Relaxed structures from a DFT study of these cases:
- a Si vacancy with added 4 H near the interface of HfO2/SiO2 on Si(001)
- a Si vacancy near the interface of HfO2/SiO2 on Si(001)

They can include metastable forms and reference structures, such as a clean host or a free molecule. Learned potentials proposed many of the starting structures, and made any amorphous part.

A periodic cell (H8Hf33O130Si121), relaxed in r2SCAN:
292
Lattice="10.8885 0 0 0 10.8885 0 1.0762 -0.3654 37.9438" pbc="T T T"
O 2.856 2.74 0.119
O 8.319 8.121 0.174
Si 9.463 9.277 0.239
Si 4.036 3.865 0.261
Si 1.595 1.742 0.397
Si 2.007 7.056 0.352
Si 4.108 9.394 0.39
Si 7.518 1.806 0.54
Si 7.203 6.979 0.474
Si 9.189 3.587 0.577
Si 0.246 8.156 1.514
Si 2.832 0.059 1.586
Si 5.679 2.788 1.618
Si 8.489 0.029 1.689
Si 3.033 5.472 1.696
Si 5.636 8.204 1.72
Si 0.105 2.775 1.833
Si 8.314 5.392 1.771
Si 4.281 1.387 2.944
Si 1.566 4.169 3.047
Si 9.791 6.803 2.97
Si 1.533 9.538 2.97
Si 7.039 9.582 3.022
Si 6.927 4.107 3.126
Si 4.345 6.813 3.104
Si 9.787 1.303 3.17
Si 2.94 2.747 4.344
Si 8.41 8.175 4.342
Si 5.635 0.038 4.357
Si 8.346 2.713 4.411
Si 0.219 5.501 4.417
Si 2.912 8.197 4.361
Si 5.647 5.469 4.503
Si 0.261 10.842 4.466
Si 1.618 1.38 5.75
Si 9.727 4.102 5.739
Si 4.285 9.555 5.731
Si 6.988 1.368 5.763
Si 4.254 4.089 5.78
Si 7.061 6.837 5.768
Si 1.571 6.856 5.766
Si 9.742 9.503 5.773
Si 2.95 0.025 7.134
Si 8.372 0.001 7.096
Si 0.217 2.736 7.075
Si 5.64 2.736 7.117
Si 2.913 5.479 7.117
Si 8.394 5.461 7.137
Si 5.662 8.193 7.089
Si 0.208 8.168 7.153
Si 9.758 1.365 8.438
Si 1.535 4.122 8.45
Si 4.313 1.384 8.498
Si 7.008 4.088 8.472
Si 4.301 6.831 8.464
Si 9.739 6.816 8.526
Si 1.574 9.539 8.49
Si 7.029 9.527 8.461
Si 5.689 -0.008 9.811
Si 11.069 -0.013 9.838
Si 8.397 2.716 9.792
Si 2.913 2.782 9.782
Si 5.665 5.476 9.824
Si 2.952 8.19 9.85
Si 11.093 5.452 9.874
Si 8.365 8.185 9.875
Si 7.118 1.28 11.143
Si 1.578 1.384 11.095
Si 4.188 4.224 11.139
Si 9.693 4.085 11.195
Si 6.992 6.822 11.231
Si 1.546 6.864 11.215
Si 4.365 9.535 11.196
Si 9.696 9.55 11.28
H 6.263 2.201 11.901
H 4.935 3.356 12.068
Si 2.99 0.075 12.426
Si 11.067 2.662 12.446
Si 8.375 5.49 12.582
Si 2.921 5.558 12.578
Si 5.678 8.181 12.644
Si 11.091 8.201 12.608
Si 8.316 -0.019 12.702
H 6.287 3.328 13.498
H 5.324 1.93 13.564
Si 1.558 4.043 13.706
Si 1.675 9.612 13.773
Si 9.775 1.339 13.938
Si 9.746 6.818 13.978
Si 4.245 6.889 14.039
Si 4.207 1.152 14.126
Si 7.172 4.273 14.201
Si 6.989 9.5 14.167
Si 2.598 2.518 15.117
Si 11.011 5.199 15.108
Si 0.541 0.192 15.186
Si 8.827 3.004 15.273
Si 3.242 8.689 15.253
Si 5.865 5.841 15.377
Si 5.062 10.257 15.372
Si 8.244 7.9 15.49
O 1.477 1.45 15.656
O 9.994 4.061 15.775
O 6.984 6.932 15.857
H 0.932 5.859 16.159
O 3.021 3.374 16.432
O 8.249 2.196 16.573
O 11.197 10.236 16.578
O 2.434 8.572 16.71
O 5.088 5.461 16.759
H 5.354 10.625 16.787
O 8.934 8.152 16.968
Si 1.274 9.353 17.56
O 6.485 3.588 17.859
Si 7.864 2.753 18.044
Si 2.584 3.41 17.989
O 10.028 5.948 17.985
O 1.069 4.014 18.133
Si 5.314 4.671 18.14
Si 9.776 7.535 18.221
O 11.207 8.282 18.302
O 2.679 1.918 18.578
O 9.213 3.52 18.561
O 3.836 4.219 18.664
Si 10.496 4.542 18.672
O 1.997 10.274 18.679
O 7.415 1.556 19.008
O 5.958 5.583 19.313
Si 2.075 0.769 19.524
O 8.972 7.748 19.644
O 0.567 1.274 19.885
O 6.657 10.098 19.991
O 10.715 4.823 20.24
Si 7.523 0.571 20.27
O 9.122 0.283 20.428
Si 6.381 5.205 20.831
O 2.933 0.594 20.878
Si 10.387 1.05 21.05
O 7.822 4.547 21.109
Si 9.182 8.009 21.236
Hf 5.989 8.823 21.32
O 5.276 4.171 21.451
O 6.374 6.682 21.525
O 10.356 8.972 21.584
O 7.081 1.223 21.67
O 3.244 5.773 21.667
Hf 9.712 4.487 21.84
O 10.035 2.44 21.889
O 4.139 8.248 21.885
O 9.312 6.604 22.098
O 7.845 8.595 22.067
O 2.841 3.157 22.172
Si 3.877 4.381 22.199
O 1.54 7.713 22.151
O 11.032 0.297 22.336
Si 3.004 7.201 22.372
O 5.378 10.298 22.584
Hf 3.144 1.048 22.792
Hf 0.682 9.249 23.124
O 11.285 4.832 23.155
Hf 7.572 6.657 23.346
O 2.573 9.972 23.291
Hf 6.571 0.863 23.551
O 4.896 1.975 23.592
O 1.583 1.826 23.736
O 6.461 5.026 23.824
O 3.828 4.617 23.856
Hf 10.427 1.554 23.956
O 8.403 2.002 24.01
O 8.852 4.883 23.96
O 3.335 7.224 24.048
O 5.868 7.634 24.05
Hf 4.426 9.209 24.131
Hf 1.836 3.841 24.18
Hf 10.421 6.05 24.739
O 11.454 7.844 24.661
O 10.623 10.617 24.733
O 8.722 7.473 24.797
O 6.211 10.159 24.899
Hf 7.496 3.624 25.015
Hf 5.029 5.938 24.987
O 3.709 0.349 25.059
O 10.991 3.084 25.26
O 1.369 5.494 25.474
O 6.575 1.685 25.554
Hf 4.534 2.214 25.726
O 2.708 3.022 25.903
O 5.578 4.025 25.932
Hf 2.146 7.331 26.011
O 3.706 8.786 26.034
O 6.691 6.283 26.325
O 3.75 6.037 26.509
O 8.592 9.784 26.528
O 9.78 6.007 26.613
Hf 6.807 -0.234 26.764
O 1.445 0.787 26.847
Hf 8.287 7.6 26.79
Hf 10.511 10.434 26.788
O 7.987 3.77 26.908
O 1.269 9.132 26.868
Hf 3.009 10.487 26.906
O 9.914 1.466 27.034
Hf 0.927 2.726 27.159
O 4.682 0.9 27.354
O 6.484 8.824 27.558
Hf 6.499 4.926 27.893
O 9.961 7.956 28.024
O 1.936 6.917 28.071
O 7.257 1.143 28.196
O 10.379 3.925 28.203
O 2.229 3.802 28.319
Hf 8.866 2.507 28.378
O 4.893 3.676 28.451
Hf 3.367 5.482 28.492
O 8.011 6.183 28.551
Hf 9.943 5.865 28.752
O 5.213 6.397 28.848
O 2.76 9.732 28.865
O 10.609 10.346 28.871
Hf 0.823 8.523 28.975
Hf 5.587 1.89 29.203
O 0.914 1.877 29.343
O 7.287 3.481 29.403
Hf 5.753 8.337 29.388
O 5.398 10.494 29.658
O 3.716 1.517 29.895
O 11.06 6.946 30.111
Hf 2.345 2.979 30.198
O 9.268 1.893 30.272
O 2.895 5.122 30.379
O 7.368 8.21 30.365
Hf 3.594 10.373 30.519
Hf 10.888 0.5 30.582
O 9.525 4.677 30.736
O 4.39 8.48 30.886
O 0.909 9.372 30.882
O 5.838 2.511 31.233
Hf 7.916 3.255 31.392
O 1.931 0.868 31.601
O 1.041 3.698 31.649
Si 7.698 8.412 31.934
Si 10.564 4.514 31.953
O 3.489 3.388 32.068
O 7.058 4.938 32.068
Hf 11.152 7.876 32.133
O 9.159 7.851 32.196
O 9.867 0.1 32.271
O 2.382 7.22 32.253
O 7.448 9.96 32.302
Si 4.818 2.605 32.507
Hf 2.501 5.193 32.456
O 7.794 1.715 32.622
O 11.222 5.823 32.619
O 3.194 9.845 32.694
O 6.488 7.599 32.752
Si 8.394 0.254 32.913
O 4.246 1.121 32.877
O 4.71 5.952 32.939
Si 2.731 0.482 32.988
Hf 4.042 7.961 32.953
O 9.744 3.601 33.056
Si 6.36 5.946 33.086
O 5.431 3.32 33.837
O 11.185 8.729 33.921
O 1.909 0.784 34.309
O 2.422 5.206 34.416
O 8.246 0.071 34.536
O 7.172 5.841 34.499
Si 9.967 3.446 34.717
O 3.399 7.626 34.809
O 11.493 2.89 35.055
O 8.772 2.518 35.245
O 9.243 7.474 35.229
O 3.473 2.546 35.316
O 9.624 4.92 35.271
Si 1.941 1.965 35.431
Si 5.1 2.804 35.364
Si 2.426 6.461 35.433
Si 10.74 8.146 35.35
Si 7.797 1.247 35.547
O 6.184 1.575 35.516
Si 8.471 6.067 35.461
O 11.807 6.988 35.723
O 5.428 3.818 36.6
O 10.794 9.235 36.586
O 1.85 1.278 36.897
O 2.857 5.893 36.895
O 8.151 0.783 37.044
O 7.852 6.001 36.962
H 5.835 9.598 37.123
H 10.755 3.649 37.195
O 4.103 7.891 37.857

A periodic cell (H8Hf33O130Si121, charge +1, net moment 1 μB), relaxed in r2SCAN:
292
Lattice="10.8885 0 0 0 10.8885 0 1.0762 -0.3654 37.9438" pbc="T T T"
O 2.853 2.747 0.145
Si 4.035 3.869 0.248
O 8.32 8.126 0.199
Si 9.465 9.279 0.224
Si 2.01 7.055 0.334
Si 1.591 1.745 0.387
Si 4.113 9.398 0.378
Si 7.52 1.809 0.523
Si 7.205 6.977 0.464
Si 9.194 3.593 0.565
Si 0.25 8.157 1.515
Si 2.836 0.062 1.586
Si 5.682 2.791 1.618
Si 8.489 0.034 1.688
Si 3.033 5.475 1.698
Si 5.638 8.207 1.718
Si 0.102 2.778 1.834
Si 8.318 5.391 1.772
Si 4.283 1.391 2.937
Si 1.567 4.17 3.039
Si 9.793 6.805 2.962
Si 1.535 9.541 2.964
Si 7.041 9.584 3.013
Si 6.928 4.11 3.122
Si 4.344 6.817 3.098
Si 9.785 1.306 3.167
Si 2.941 2.749 4.348
Si 8.412 8.176 4.345
Si 5.638 0.042 4.359
Si 8.346 2.717 4.418
Si 0.218 5.502 4.419
Si 2.913 8.202 4.365
Si 5.646 5.471 4.504
Si 0.261 10.844 4.467
Si 1.617 1.381 5.747
Si 9.728 4.104 5.739
Si 4.288 9.56 5.728
Si 6.989 1.369 5.763
Si 4.256 4.091 5.778
Si 7.06 6.838 5.764
Si 1.572 6.856 5.762
Si 9.744 9.504 5.771
Si 2.951 0.027 7.139
Si 8.374 0.001 7.102
Si 0.218 2.737 7.083
Si 5.641 2.738 7.123
Si 2.914 5.481 7.123
Si 8.394 5.462 7.144
Si 5.663 8.195 7.093
Si 0.209 8.169 7.157
Si 9.756 1.367 8.441
Si 4.313 1.386 8.499
Si 1.536 4.123 8.452
Si 7.008 4.09 8.475
Si 4.302 6.835 8.463
Si 9.739 6.818 8.525
Si 1.576 9.541 8.49
Si 7.03 9.527 8.462
Si 5.69 -0.008 9.818
Si 11.069 -0.012 9.845
Si 8.396 2.717 9.804
Si 2.913 2.784 9.791
Si 5.664 5.48 9.832
Si 11.093 5.454 9.881
Si 2.952 8.193 9.857
Si 8.365 8.185 9.883
Si 1.58 1.382 11.099
Si 4.188 4.226 11.144
Si 7.119 1.276 11.151
Si 9.693 4.088 11.198
Si 6.994 6.823 11.236
Si 1.548 6.864 11.217
Si 4.368 9.534 11.199
Si 9.699 9.549 11.283
H 6.258 2.189 11.914
H 4.944 3.359 12.066
Si 2.993 0.077 12.44
Si 11.068 2.661 12.457
Si 8.376 5.491 12.598
Si 2.922 5.559 12.586
Si 11.094 8.199 12.615
Si 8.318 -0.024 12.71
Si 5.679 8.182 12.656
H 6.288 3.331 13.486
H 5.323 1.937 13.571
Si 1.557 4.047 13.71
Si 1.677 9.61 13.774
Si 9.774 1.336 13.939
Si 9.749 6.821 13.984
Si 4.243 6.893 14.043
Si 4.209 1.157 14.137
Si 7.167 4.269 14.205
Si 6.989 9.5 14.175
Si 2.596 2.523 15.129
Si 11.013 5.201 15.121
Si 0.54 0.189 15.197
Si 8.822 2.998 15.284
Si 3.242 8.694 15.268
Si 5.862 5.839 15.39
Si 5.066 10.264 15.386
Si 8.248 7.9 15.504
O 1.474 1.45 15.649
O 9.992 4.058 15.764
O 6.988 6.927 15.848
H 0.936 5.858 16.168
O 3.013 3.382 16.435
O 8.246 2.188 16.576
O 11.198 10.227 16.577
O 2.432 8.569 16.713
O 5.08 5.467 16.763
H 5.37 10.631 16.797
O 8.936 8.152 16.972
Si 1.273 9.35 17.574
O 6.481 3.59 17.835
Si 2.578 3.412 18
O 10.026 5.945 17.976
Si 7.856 2.752 18.051
O 1.062 4.014 18.129
Si 5.313 4.669 18.147
Si 9.774 7.529 18.232
O 11.206 8.275 18.303
O 2.675 1.914 18.57
O 9.208 3.521 18.55
O 3.833 4.219 18.665
Si 10.491 4.543 18.68
O 1.999 10.277 18.677
O 7.397 1.561 19.01
O 5.964 5.578 19.311
Si 2.076 0.771 19.531
O 8.966 7.742 19.645
O 0.568 1.275 19.883
O 6.655 10.096 19.986
O 10.71 4.827 20.241
Si 7.52 0.568 20.27
O 9.122 0.288 20.407
Si 6.384 5.205 20.834
O 2.939 0.594 20.876
Si 10.382 1.05 21.047
O 7.824 4.542 21.101
Si 9.18 8.009 21.239
Hf 5.988 8.826 21.325
O 5.276 4.171 21.446
O 6.379 6.683 21.521
O 10.36 8.97 21.567
O 7.086 1.216 21.672
O 3.244 5.771 21.663
Hf 9.709 4.485 21.848
O 10.031 2.441 21.883
O 4.138 8.245 21.876
O 9.309 6.604 22.098
O 1.54 7.712 22.144
O 7.847 8.6 22.068
O 2.844 3.154 22.168
Si 3.878 4.38 22.197
O 11.021 0.294 22.332
Si 3.003 7.2 22.367
O 5.372 10.301 22.584
Hf 3.147 1.048 22.796
Hf 0.681 9.247 23.118
O 11.286 4.833 23.152
Hf 7.571 6.661 23.349
O 2.57 9.971 23.286
Hf 6.571 0.862 23.554
O 4.898 1.978 23.592
O 1.58 1.824 23.73
O 6.461 5.027 23.82
O 3.827 4.616 23.853
Hf 10.425 1.552 23.954
O 8.402 2.004 24.008
O 8.852 4.883 23.956
O 3.334 7.223 24.043
O 5.866 7.636 24.045
Hf 4.423 9.21 24.131
Hf 1.836 3.84 24.177
Hf 10.421 6.049 24.738
O 11.454 7.842 24.655
O 10.623 10.615 24.73
O 8.724 7.473 24.797
O 6.209 10.158 24.898
Hf 7.494 3.624 25.013
Hf 5.028 5.939 24.984
O 3.706 0.349 25.053
O 10.99 3.085 25.256
O 1.369 5.492 25.472
O 6.575 1.683 25.555
Hf 4.534 2.216 25.725
O 2.707 3.021 25.9
O 5.577 4.026 25.929
Hf 2.145 7.33 26.007
O 3.704 8.785 26.031
O 6.691 6.282 26.321
O 3.749 6.037 26.507
O 8.591 9.783 26.526
O 9.779 6.005 26.612
Hf 6.806 -0.237 26.763
O 1.443 0.788 26.846
Hf 8.286 7.6 26.788
Hf 10.51 10.434 26.783
O 7.985 3.768 26.907
O 1.266 9.131 26.864
Hf 3.007 10.487 26.9
O 9.912 1.466 27.03
Hf 0.925 2.726 27.152
O 4.678 0.899 27.352
O 6.486 8.82 27.556
Hf 6.497 4.926 27.889
O 9.96 7.953 28.023
O 1.93 6.913 28.068
O 7.255 1.139 28.195
O 10.378 3.922 28.203
O 2.227 3.8 28.317
Hf 8.863 2.505 28.373
O 4.891 3.673 28.447
Hf 3.364 5.482 28.486
O 8.01 6.179 28.549
Hf 9.942 5.863 28.746
O 5.21 6.395 28.846
O 2.757 9.727 28.859
O 10.607 10.344 28.869
Hf 0.822 8.522 28.968
Hf 5.584 1.887 29.196
O 0.912 1.875 29.346
O 7.283 3.478 29.401
Hf 5.754 8.333 29.383
O 5.393 10.485 29.652
O 3.716 1.512 29.898
O 11.056 6.947 30.113
Hf 2.345 2.976 30.193
O 9.264 1.89 30.272
O 2.893 5.122 30.377
O 7.369 8.209 30.364
Hf 3.59 10.367 30.511
Hf 10.885 0.499 30.576
O 9.522 4.673 30.738
O 4.39 8.475 30.886
O 0.914 9.371 30.878
O 5.841 2.503 31.233
Hf 7.915 3.25 31.384
O 1.931 0.866 31.603
O 1.043 3.697 31.648
Si 7.697 8.414 31.932
Si 10.565 4.513 31.951
O 3.49 3.388 32.066
O 7.061 4.934 32.071
Hf 11.15 7.873 32.118
O 9.158 7.855 32.205
O 9.868 0.097 32.271
O 2.38 7.22 32.253
O 7.444 9.962 32.303
Hf 2.5 5.193 32.444
Si 4.818 2.603 32.501
O 7.798 1.719 32.633
O 11.221 5.822 32.619
O 3.199 9.845 32.696
O 6.488 7.598 32.752
Si 8.395 0.254 32.908
O 4.245 1.127 32.894
O 4.71 5.95 32.94
Hf 4.044 7.961 32.941
Si 2.733 0.481 32.985
O 9.75 3.599 33.06
Si 6.36 5.946 33.081
O 5.43 3.322 33.835
O 11.194 8.722 33.918
O 1.912 0.782 34.311
O 2.418 5.201 34.414
O 8.249 0.068 34.536
O 7.171 5.842 34.499
Si 9.969 3.446 34.712
O 3.403 7.626 34.812
O 11.493 2.891 35.068
O 9.248 7.473 35.241
O 3.474 2.547 35.334
O 8.778 2.519 35.259
O 9.626 4.918 35.279
Si 10.748 8.141 35.34
Si 1.942 1.966 35.423
Si 5.101 2.803 35.353
Si 2.429 6.461 35.419
Si 7.799 1.248 35.536
O 6.186 1.58 35.523
Si 8.474 6.065 35.45
O 11.814 6.992 35.741
O 5.427 3.818 36.599
O 10.792 9.235 36.583
O 1.848 1.28 36.898
O 2.864 5.889 36.888
O 8.146 0.779 37.041
O 7.855 6.001 36.96
H 5.839 9.602 37.113
H 10.775 3.67 37.196
O 4.106 7.895 37.865

A periodic cell (H8Hf33O130Si121, charge +2), relaxed in r2SCAN:
292
Lattice="10.8885 0 0 0 10.8885 0 1.0762 -0.3654 37.9438" pbc="T T T"
O 2.851 2.755 0.17
Si 4.035 3.874 0.234
O 8.323 8.13 0.223
Si 9.467 9.282 0.21
Si 2.014 7.054 0.315
Si 1.589 1.748 0.377
Si 4.119 9.403 0.364
Si 7.524 1.812 0.505
Si 7.207 6.976 0.452
Si 9.2 3.598 0.551
Si 0.255 8.158 1.516
Si 2.841 0.065 1.584
Si 5.687 2.794 1.619
Si 8.49 0.039 1.687
Si 3.033 5.478 1.7
Si 5.64 8.211 1.716
Si 0.1 2.781 1.835
Si 8.324 5.389 1.772
Si 4.286 1.394 2.93
Si 1.569 4.171 3.032
Si 9.796 6.807 2.954
Si 1.538 9.545 2.957
Si 7.045 9.586 3.005
Si 6.931 4.112 3.118
Si 4.346 6.822 3.091
Si 9.784 1.309 3.164
Si 8.414 8.177 4.346
Si 5.642 0.047 4.359
Si 8.348 2.721 4.424
Si 2.944 2.75 4.351
Si 0.219 5.502 4.421
Si 2.914 8.207 4.369
Si 0.263 -0.043 4.467
Si 5.646 5.473 4.504
Si 1.617 1.382 5.745
Si 9.731 4.107 5.739
Si 4.292 9.564 5.724
Si 6.991 1.371 5.762
Si 4.259 4.093 5.777
Si 7.061 6.838 5.759
Si 1.574 6.857 5.759
Si 9.747 9.506 5.768
Si 2.953 0.03 7.143
Si 8.377 0.002 7.107
Si 0.22 2.739 7.089
Si 5.643 2.74 7.129
Si 2.916 5.482 7.128
Si 8.394 5.463 7.148
Si 5.665 8.197 7.095
Si 0.21 8.171 7.16
Si 9.756 1.369 8.443
Si 4.314 1.387 8.5
Si 1.539 4.125 8.453
Si 7.009 4.092 8.477
Si 4.305 6.838 8.462
Si 9.74 6.82 8.524
Si 1.578 9.544 8.488
Si 7.032 9.526 8.462
Si 5.692 -0.008 9.824
Si 8.395 2.718 9.815
Si 2.914 2.785 9.799
Si 5.665 5.484 9.838
Si 11.071 -0.011 9.852
Si 11.094 5.456 9.886
Si 2.954 8.195 9.864
Si 8.367 8.185 9.89
Si 1.583 1.381 11.102
Si 4.19 4.228 11.147
Si 7.12 1.271 11.157
Si 9.696 4.091 11.2
Si 6.996 6.824 11.239
Si 1.551 6.865 11.218
Si 4.371 9.533 11.201
Si 9.703 9.547 11.285
H 6.255 2.174 11.93
H 4.953 3.362 12.065
Si 2.997 0.079 12.455
Si 11.07 2.662 12.468
Si 8.379 5.492 12.613
Si 2.923 5.56 12.593
Si 11.097 8.197 12.622
Si 8.321 -0.03 12.717
Si 5.682 8.183 12.668
H 6.293 3.333 13.472
H 5.322 1.946 13.585
Si 1.557 4.051 13.714
Si 1.68 9.605 13.777
Si 9.775 1.333 13.939
Si 9.754 6.823 13.99
Si 4.241 6.897 14.046
Si 4.213 1.159 14.15
Si 7.165 4.265 14.207
Si 6.989 9.5 14.183
Si 2.594 2.527 15.143
Si 11.017 5.202 15.137
Si 0.539 0.185 15.211
Si 8.819 2.993 15.299
Si 3.243 8.696 15.285
Si 5.859 5.835 15.404
Si 5.07 10.269 15.402
Si 8.253 7.899 15.518
O 1.47 1.45 15.643
O 9.992 4.054 15.754
O 6.994 6.92 15.836
H 0.943 5.856 16.182
O 3.005 3.39 16.441
O 8.242 2.181 16.579
O 11.199 10.217 16.579
O 2.428 8.564 16.717
O 5.073 5.471 16.768
H 5.385 10.633 16.81
O 8.938 8.151 16.978
Si 1.273 9.345 17.59
O 6.478 3.593 17.815
Si 2.572 3.412 18.013
O 10.023 5.941 17.966
Si 7.848 2.752 18.059
O 1.056 4.015 18.128
Si 5.312 4.668 18.156
Si 9.772 7.521 18.246
O 11.205 8.268 18.307
O 9.204 3.52 18.541
O 2.671 1.91 18.564
O 3.831 4.219 18.667
Si 10.486 4.543 18.689
O 2.002 10.278 18.676
O 7.379 1.564 19.012
O 5.97 5.575 19.31
Si 2.077 0.772 19.54
O 8.959 7.735 19.647
O 0.567 1.272 19.88
O 6.651 10.093 19.982
O 10.704 4.833 20.243
Si 7.515 0.564 20.271
O 9.12 0.294 20.388
Si 6.387 5.206 20.839
O 2.943 0.593 20.876
Si 10.377 1.05 21.044
O 7.825 4.538 21.094
Si 9.178 8.01 21.244
Hf 5.985 8.829 21.331
O 5.275 4.172 21.443
O 6.383 6.686 21.518
O 10.364 8.969 21.552
O 7.088 1.21 21.674
O 3.243 5.769 21.659
O 10.028 2.442 21.875
Hf 9.704 4.484 21.858
O 4.135 8.243 21.865
O 9.306 6.605 22.098
O 1.538 7.711 22.139
O 7.848 8.605 22.07
O 2.846 3.152 22.165
Si 3.877 4.379 22.197
O 11.01 0.292 22.329
Si 3.002 7.199 22.363
O 5.364 10.306 22.584
Hf 3.15 1.048 22.802
O 11.286 4.833 23.15
Hf 0.679 9.245 23.113
O 2.566 9.97 23.282
Hf 7.57 6.666 23.353
Hf 6.57 0.861 23.558
O 4.899 1.981 23.595
O 1.577 1.823 23.725
O 6.461 5.03 23.816
O 3.826 4.617 23.851
Hf 10.423 1.55 23.954
O 8.4 2.006 24.005
O 8.852 4.883 23.951
O 3.333 7.225 24.039
O 5.864 7.64 24.039
Hf 4.418 9.211 24.132
Hf 1.835 3.839 24.174
Hf 10.421 6.049 24.738
O 11.454 7.841 24.65
O 10.622 10.614 24.727
O 8.726 7.475 24.797
O 6.205 10.158 24.898
O 3.703 0.351 25.048
Hf 7.492 3.624 25.011
Hf 5.026 5.94 24.98
O 10.988 3.086 25.252
O 1.369 5.492 25.47
O 6.575 1.683 25.556
Hf 4.533 2.219 25.726
O 2.704 3.021 25.897
O 5.576 4.027 25.925
Hf 2.142 7.331 26.003
O 3.701 8.786 26.03
O 6.69 6.282 26.316
O 3.748 6.039 26.505
O 8.589 9.782 26.524
O 9.777 6.002 26.61
Hf 6.804 -0.239 26.762
O 1.439 0.788 26.845
Hf 8.284 7.6 26.787
Hf 10.507 10.434 26.779
O 7.983 3.767 26.905
O 1.263 9.13 26.861
Hf 3.004 10.489 26.896
O 9.91 1.466 27.025
Hf 0.921 2.727 27.147
O 4.675 0.898 27.351
O 6.487 8.815 27.554
Hf 6.493 4.926 27.884
O 9.958 7.951 28.021
O 1.924 6.91 28.065
O 7.253 1.136 28.195
O 10.375 3.919 28.204
O 2.225 3.798 28.316
Hf 8.86 2.503 28.368
O 4.888 3.668 28.442
Hf 3.36 5.481 28.48
O 8.007 6.177 28.548
Hf 9.939 5.862 28.741
O 5.206 6.392 28.844
O 2.754 9.724 28.853
O 10.604 10.343 28.867
Hf 11.708 8.522 28.962
Hf 5.581 1.885 29.19
O 0.91 1.873 29.347
O 7.279 3.475 29.398
Hf 5.754 8.329 29.379
O 5.388 10.477 29.646
O 3.716 1.508 29.901
O 11.052 6.947 30.114
Hf 2.343 2.973 30.188
O 9.258 1.887 30.272
O 2.891 5.123 30.375
O 7.37 8.208 30.364
Hf 3.585 10.362 30.503
Hf 10.882 0.498 30.571
O 9.518 4.669 30.74
O 4.388 8.469 30.886
O 0.917 9.371 30.874
O 5.842 2.496 31.232
Hf 7.912 3.246 31.376
O 1.93 0.865 31.605
O 1.044 3.697 31.646
Si 10.564 4.511 31.948
Si 7.695 8.415 31.929
O 3.49 3.388 32.064
O 7.062 4.93 32.073
Hf 11.147 7.87 32.103
O 9.156 7.859 32.213
O 9.868 0.094 32.271
O 2.378 7.22 32.254
O 7.439 9.964 32.303
Hf 2.498 5.192 32.432
Si 4.817 2.601 32.495
O 7.8 1.723 32.645
O 11.218 5.821 32.619
O 3.204 9.845 32.698
O 6.486 7.598 32.752
Si 8.394 0.253 32.902
O 4.244 1.132 32.909
O 4.709 5.948 32.941
Hf 4.046 7.961 32.93
Si 2.734 0.479 32.982
O 9.756 3.596 33.064
Si 6.358 5.946 33.074
O 5.43 3.323 33.831
O 11.202 8.716 33.915
O 1.914 0.781 34.313
O 2.413 5.196 34.412
O 8.252 0.064 34.535
O 7.171 5.842 34.499
Si 9.972 3.445 34.708
O 3.407 7.626 34.814
O 11.494 2.892 35.079
O 8.786 2.518 35.273
Si 5.101 2.802 35.341
O 9.628 4.914 35.286
O 9.252 7.471 35.252
Si 10.755 8.135 35.329
Si 1.942 1.967 35.415
O 3.476 2.546 35.351
Si 8.476 6.062 35.439
Si 2.431 6.459 35.404
Si 7.801 1.248 35.524
O 6.188 1.584 35.53
O 11.821 6.994 35.758
O 5.426 3.818 36.596
O 10.792 9.236 36.578
O 1.847 1.283 36.899
O 2.87 5.883 36.882
O 8.14 0.774 37.039
O 7.858 6.001 36.958
H 5.843 9.605 37.099
H 10.797 3.689 37.194
O 4.109 7.897 37.871
